First-principles data

Q: What does r2SCAN give for Au2Co3Ta4 in I4/mmm, no. 139 (remark: the magnetic order is undecided)?
A: The net magnetic moment is 0.64 μB per atom.

Q: What does r2SCAN give for Ba2F5LaS in P4/nmm, no. 129?
A: The formation energy is -3.92 eV per atom.

Q: What does r2SCAN give for Al4CHfSe6 in F-43m, no. 216?
A: The volume is 24.7 Å³ per atom.

Task: estimate the r²SCAN+rVV10 result for Cr9Te16 in P-3m1, no. 164 (remark: the magnetic order is undecided).
Answer: largest atomic moment 3.20 μB, magnetisation 0.00 T, size of the spin polarisation at Fermi level 0.00 % and lead of parallel spins over the best other order -2 meV per magnetic atom

Q: What does r2SCAN give for As3BiO6 in P4332, no. 212?
A: The density is 5.13 g/cm³, the energy above competing phases is 22 meV/atom and the cohesive energy is 4.08 eV/atom.

Q: What does r2SCAN give for CaNi4Sn(100) in F-43m, no. 216 (remark: on (100), N next to Ca and Ni, H to Ni)?
A: The barrier to splitting adsorbed NH3 in r2SCAN is 0.73 eV, the transition-state energy for splitting NH3 in r2SCAN is -0.14 eV and the energy of NH3's fragments side by side in r2SCAN is -1.05 eV.

Q: What does r²SCAN+rVV10 give for F2HOTl in R3m, no. 160?
A: The net magnetic moment is 0.00 μB per atom.

Q: What does r²SCAN+rVV10 give for Hg13Te12 in P-42m, no. 111 (treated as non-magnetic)?
A: The volume is 34.2 Å³ per atom.

Task: estimate the r²SCAN+rVV10 result for Sn5Te6 in R-3m, no. 166.
Answer: density 6.45 g/cm³, energy above competing phases -2 meV/atom, cohesive energy 3.21 eV/atom and states at Fermi level 0.42 per eV per atom

Q: What does the study of doping limits (r²SCAN, against HSE06's band edges) give for olivine-type Cd2GeO4 in Pnma?
A: The n-type doping limit below the conduction-band bottom is -1.27 eV.

Q: What does r²SCAN+rVV10 give for Cu7In3Pd8(331) in Cmmm, no. 65?
A: The surface energy is 1.61 J/m².

Q: What does r2SCAN give for LiMg6O13V6 in R-3, no. 148?
A: The largest atomic moment is 2.06 μB and the lead of parallel spins over the best other order is -276 meV per magnetic atom.